{"compound": "cubic PbIn3Au2", "space_group": "Pn-3m", "method": "r²SCAN", "mass density [g/cm^3]": 10.45, "energy relative to the most stable decomposition products [meV/atom]": 27, "atomization energy per atom [eV per atom]": 3.04, "total density of states (TDOS) at E_F [per eV per atom]": 0.39}
{"compound": "rhombohedral Fe15Mn2Ce2", "space_group": "R-3m", "method": "GGA-PBE", "mass density [g/cm^3]": 8.10, "energy relative to the most stable decomposition products [meV/atom]": 44, "atomization energy per atom [eV per atom]": 4.73, "total density of states (TDOS) at E_F [per eV per atom]": 1.25}